* Hf4Ga3Al [Pmmm, no. 47]: rSCAN electronic DOS in a window of about ±0.2 eV centered on the Fermi energy 0.629 states/eV per atom
* Sr2MnO4 [I4/mmm]: PBE largest local spin magnetic moment μ_spin 2.582 μ_B [experimental value: ordered moment = 2.42 μB (K2NiF4 type, for Mn, along c, neutron diffraction)]
* Pb2ZrTiO6 [I4mm, no. 107], -2.4% biaxial strain in the (001) plane, other dimensions held: LDA (remark: doubtful) me* 0.73 m0
* ZrTi9Ge6 [Amm2, no. 38], at 3 GPa: r2SCAN a-axis lattice constant 5.188 Å, lattice parameter b 13.27 Å, lattice parameter c 7.468 Å, calculated density 6.189 g/cm³, mean nearest-neighbour distance 2.582 Å, shortest Ge–neighbor distance in the first coordination shell 2.557 Å